Calculated properties

Compound & Space group & Functional & Theoretical band-gap energy [eV] \\
\hline
AuCuIr$_{2}$Ba$_{4}$ & Pm & optPBE-vdW & 0.00 \\
Ca2PdAgP2 & Amm2 & PBEsol & 0.00 \\